First-principles data

rev-vdW-DF2 run on reaction Ru(acac)2(CO)2(g) + 2 SiH4(g) → Ru(s) + 2 SiH3OC(CH3)(CHC(CH3)(O))(g) + 1/2 C2H4(g) + CO2(g), acac: acetylacetonate (remark: this method missed its lab check, putting depositions too far uphill) finished: electronic reaction energy = -0.96 eV, reaction free energy with each gas at 1 bar (200 °C) = -1.27 eV, reaction free energy with each gas at 1 bar (300 °C) = -1.36 eV, reaction free energy with each gas at 1 bar (400 °C) = -1.46 eV
r²SCAN+rVV10//rev-vdW-DF2 run on reaction Rh(Me-amd)(CO)2(g) + 9/4 O2(g) → Rh(s) + 2 CO2(g) + 2 HCN(g) + 2 CO(g) + 3 H2(g) + 1/2 H2O(g), Me-amd: N,N'-dimethylacetamidinate (remark: this method missed its lab check, putting depositions too far uphill) finished: electronic reaction energy = -3.60 eV, reaction free energy with each gas at 1 bar (200 °C) = -8.34 eV, reaction free energy with each gas at 1 bar (300 °C) = -9.16 eV, reaction free energy with each gas at 1 bar (400 °C) = -9.98 eV
rev-vdW-DF2 run on gas-to-solid reaction forming one Mo(s) from MoCl4(g) and 2/3 Al(CH3)3(g), with 2/3 AlCl3(g) and 2 CH3Cl(g) as by-products (remark: this method missed its lab check, putting depositions too far uphill) finished: electronic reaction energy = -1.18 eV, reaction free energy with each gas at 1 bar (200 °C) = -1.48 eV, reaction free energy with each gas at 1 bar (300 °C) = -1.55 eV, reaction free energy with each gas at 1 bar (400 °C) = -1.62 eV
r²SCAN+rVV10//rev-vdW-DF2 run on the reaction Ir(acac)3(g) + 11/6 (CH3)3CNH2(g) → Ir(s) + 6 CH3C(CH2)OH(g) + 5/6 CH3CCH(g) + 11/6 HCN(g), acac: acetylacetonate (remark: this method missed its lab check, putting depositions too far uphill) finished: electronic reaction energy = 8.66 eV, reaction free energy with each gas at 1 bar (200 °C) = 3.14 eV, reaction free energy with each gas at 1 bar (300 °C) = 2.10 eV, reaction free energy with each gas at 1 bar (400 °C) = 1.07 eV